r²SCAN gives Au2 Nb1 Ta1 Zr1 (Cmcm, no. 63) a crystal density of 13.63 g/cm³, an average nearest-neighbor distance ⟨d$_{NN}$⟩ of 2.857 Å, an a of 4.863 Å, a b of 15.63 Å, a c-axis length of 4.867 Å and an average distance d$_{avg}$ from Nb to the 14 nearest atoms of 3.087 Å.
HSE06+D3 gives Hf5 S2 Se10 Zr1 (P1, no. 1) a crystal density of 6.727 g/cm³, an average nearest-neighbor distance ⟨d$_{NN}$⟩ of 2.602 Å, an a of 6.445 Å, a b of 9.011 Å, a c-axis length of 9.017 Å and an average distance d$_{avg}$ from Zr to the 6 nearest atoms of 2.660 Å.
r2SCAN+D3(BJ) predicts that Mo3 S4 Se4 W1 (Cm, no. 8) has a crystal density of 6.573 g/cm³, an average nearest-neighbor distance ⟨d$_{NN}$⟩ of 2.439 Å, an a of 26.10 Å, a b of 3.234 Å, a c-axis length of 5.590 Å and a conventional unit cell angle β of 101.2 deg.
r²SCAN gives Ag2 Cu2 Li1 Zn4 (Immm, no. 71) a crystal density of 8.061 g/cm³, an average nearest-neighbor distance ⟨d$_{NN}$⟩ of 2.609 Å, an a of 3.620 Å, a b of 8.177 Å, a c-axis length of 8.509 Å and an average distance d$_{avg}$ from Ag to the 12 nearest atoms of 2.738 Å.
HSE06 predicts that Ge2 O5 Zn1 (C2/c, no. 15) has a crystal density of 5.328 g/cm³, an average nearest-neighbor distance ⟨d$_{NN}$⟩ of 1.796 Å, an a of 7.227 Å, a b of 8.127 Å, a c-axis length of 7.067 Å and a conventional unit cell angle β of 119.2 deg.
GGA-PBEsol gives YInIr2O7 (Imma) a crystal density of 9.161 g/cm³, an average nearest-neighbor distance ⟨d$_{NN}$⟩ of 2.022 Å, an a of 7.002 Å, a b of 7.220 Å, a c-axis length of 10.04 Å and an average distance d$_{avg}$ from Y to the 8 nearest atoms of 2.379 Å.
r²SCAN gives Cd4 S2 Se1 Te1 (Amm2, no. 38) a crystal density of 5.229 g/cm³, an average nearest-neighbor distance ⟨d$_{NN}$⟩ of 2.607 Å, an a of 4.334 Å, a b of 8.662 Å, a c-axis length of 12.19 Å and an average distance d$_{avg}$ from Te to the 4 nearest atoms of 2.777 Å.
r²SCAN predicts that Au4 Nb3 Ta2 Zr1 (Amm2, no. 38) has a crystal density of 13.96 g/cm³, an average nearest-neighbor distance ⟨d$_{NN}$⟩ of 2.845 Å, an a of 4.837 Å, a b of 4.839 Å, a c-axis length of 15.44 Å and an average distance d$_{avg}$ from Nb to the 14 nearest atoms of 3.057 Å.
r²SCAN gives Zr10Ga2CdIn3 (Fmm2) a crystal density of 7.233 g/cm³, an average nearest-neighbor distance ⟨d$_{NN}$⟩ of 2.865 Å, an a of 5.452 Å, a b of 15.98 Å, a c-axis length of 15.90 Å and an average distance d$_{avg}$ from Cd to the 10 nearest atoms of 3.078 Å.
r²SCAN predicts that Al1 Au3 Ni1 Pd3 (C2/c, no. 15) has a crystal density of 13.61 g/cm³, an average nearest-neighbor distance ⟨d$_{NN}$⟩ of 2.681 Å, an a of 5.739 Å, a b of 14.84 Å, a c-axis length of 5.712 Å and a conventional unit cell angle β of 91.62 deg.
r²SCAN gives PdCoNiAuIn6 (Pm) a crystal density of 9.543 g/cm³, an average nearest-neighbor distance ⟨d$_{NN}$⟩ of 2.705 Å, an a of 5.496 Å, a b of 4.503 Å, a c-axis length of 7.806 Å and a conventional unit cell angle β of 90.92 deg.
r²SCAN gives Ge1 Si2 Ta3 V3 (P$\bar{6}$, no. 174) a crystal density of 10.22 g/cm³, an average nearest-neighbor distance ⟨d$_{NN}$⟩ of 2.516 Å, an a of 6.726 Å, a c-axis length of 3.419 Å, an average distance d$_{avg}$ from Ge to the 6 nearest atoms of 2.637 Å and an average distance d$_{avg}$ from Si to the 6 nearest atoms of 2.498 Å.
r²SCAN gives Bi1 Pt4 Sb3 Se4 (Cm, no. 8) a crystal density of 10.09 g/cm³, an average nearest-neighbor distance ⟨d$_{NN}$⟩ of 2.623 Å, an a of 10.52 Å, a b of 8.170 Å, a c-axis length of 8.213 Å and a conventional unit cell angle β of 128.8 deg.
r²SCAN gives Ba2 Ca1 O9 Sc1 Ti2 (P$\bar{3}$m1, no. 164) a crystal density of 5.141 g/cm³, an average nearest-neighbor distance ⟨d$_{NN}$⟩ of 2.128 Å, an a of 5.666 Å, a c-axis length of 6.963 Å, an average distance d$_{avg}$ from Ba to the 12 nearest atoms of 2.855 Å and an average distance d$_{avg}$ from Ca to the 12 nearest atoms of 2.802 Å.
r²SCAN predicts that ordered ScSi$_{1.5}$Ge$_{1.5}$ (C2/m, no. 12) has a crystal density of 4.633 g/cm³, an average nearest-neighbor distance ⟨d$_{NN}$⟩ of 2.513 Å, an a of 19.66 Å, a b of 3.796 Å, a c-axis length of 7.531 Å and a conventional unit cell angle β of 90.02 deg.
HSE06 gives Hg2 O4 Sr1 Zn1 (P2/m, no. 10) a crystal density of 7.666 g/cm³, an average nearest-neighbor distance ⟨d$_{NN}$⟩ of 2.040 Å, an average distance d$_{avg}$ from Zn to the 6 nearest atoms of 2.218 Å and an average distance d$_{avg}$ from Sr to the 6 nearest atoms of 2.467 Å.